Pt$_{2}$Sn$_{5}$, (10-11)-cut slab, ~8 Å thick, outermost Sn replaced by Ga | r²SCAN | work function 4.3 eV
Bi2Te3-type In$_{2}$Te$_{3}$ | SCAN | density of states within about 0.4 eV of the Fermi level 0.319 states/eV per atom
YLuTa$_{2}$O$_{8}$ (space group I-4, #82) | GGA-PBEsol (remark: doubtful: the cell and its end members may not have kept one structure) | energy of mixing from LuTaO4 and YTaO4 in the I41/a structure 0.705 meV/atom
NiAl$_{5}$, (110)-cut slab, ~8 Å thick, outermost Al replaced by Cu | r²SCAN | computed band gap 0.0 eV
TiTaW$_{2}$(110) (space group F-43m, #216), 6.7-Å-thick slab | GGA-PBEsol | surface energy 2.9 J/m²
Ta$_{3}$IrRh$_{2}$ (space group P4/mmm, #123) | PET-MAD-S 1.6 (machine-learned potential) | formation energy -0.5 eV per atom
Hg5ZnS6 (space group P3m1), neutral S vacancy (site 6 of 6), 36-atom cell | r²SCAN | mean outward shift of the defect site's first shell of neighbours -0.153 Å | largest shift of a host atom 1.158 Å
Cu2Ru3O8 (space group C2/m), (100) surface, 4.7 Å film | r²SCAN (remark: doubtful) | work function 5.4 eV
CuFeBr$_{2}$I$_{2}$ (space group P1, #1) | GGA-PBEsol | largest spin moment on one atom 3.468 μB
Zr$_{5}$Zn (space group P4/mmm, #123), In at the Zn position, 11.1% In doping | HSE | density of states within about 0.4 eV of the Fermi level 0.932 states/eV per atom
Zr$_{2}$NbVO$_{8}$F$_{2}$ (space group Cm, #8) | WC (remark: doubtful: it includes the strain energy of another functional's geometry) | formation energy -3.0 eV per atom
Ta$_{8}$Pd(100) (space group I4/mmm, #139), 9.6-Å-thick slab | r²SCAN | computed band gap 0.0 eV